With LDA, we obtain for Al1 Ga4 In1 S3 Te3 (space group Cm, #8) an In2Ga4Te3S3–Al2Ga4Te3S3 mixing energy (Cm endmembers as reference) of -15.68 meV per atom.